Calculated properties

Crystal, Case, Functional, Remark, Result
"Sr-doped, O-deficient tetragonal ZrO₂ (P42/nmc) with Sr on 3.12% of cation sites and compensating vacancies on 1.56% of O sites", "in-plane cell vectors of the polar phase's (001) plane scaled by +1% biaxial strain, own orientation of lowest energy, one special quasi-random Zr₃₁SrO₆₃ cell", r2SCAN+rVV10, "the tetragonal cell is distorted, and is tetragonal only on average", mean Born effective charge of Sr 2.64 e; mean Born effective charge of Zr 5.35 e; mean Born effective charge of O -2.68 e
"Sr-doped, O-deficient tetragonal HfO₂ (P42/nmc) with Sr on 3.12% of cation sites and compensating vacancies on 1.56% of O sites", "in-plane cell vectors of the polar phase's (001) plane scaled by -2% biaxial strain, own orientation of lowest energy, one special quasi-random Hf₃₁SrO₆₃ cell", r2SCAN+rVV10, "the tetragonal cell is distorted, and is tetragonal only on average", mean Born effective charge of Sr 2.61 e; mean Born effective charge of Hf 5.21 e; mean Born effective charge of O -2.60 e
"polar orthorhombic (Pca21) ZrO₂ with Sr on 6.25% of the cation sites and compensating vacancies on 3.12% of the O sites, with the dopants filling adjacent cation planes in turn, normal to the polar phase's b axis", Zr₃₀Sr₂O₆₂ cell at its equilibrium lattice parameters, r2SCAN+rVV10, -, mean Born effective charge of Sr 2.62 e; mean Born effective charge of Zr 5.31 e; mean Born effective charge of O -2.65 e
polar orthorhombic (Pca21) Hf0.5Zr0.5O2 with Sr on 6.25% of the cation sites and compensating vacancies on 3.12% of the O sites, "stress-free, one quasi-random Hf15Zr15Sr2O62 cell", r2SCAN+rVV10, -, mean Born effective charge of Sr 2.64 e; mean Born effective charge of Hf 5.19 e; mean Born effective charge of Zr 5.26 e; mean Born effective charge of O -2.61 e
tetragonal (P42/nmc) Hf0.5Zr0.5O2 with Sr on 6.25% of the cation sites and compensating vacancies on 3.12% of the O sites, "clamped to the polar phase's (001) plane at -2% biaxial strain, in its own lowest orientation, one quasi-random Hf15Zr15Sr2O62 cell", r2SCAN+rVV10, "the tetragonal cell is distorted, and is tetragonal only on average", mean Born effective charge of Sr 2.62 e; mean Born effective charge of Hf 5.21 e; mean Born effective charge of Zr 5.33 e; mean Born effective charge of O -2.63 e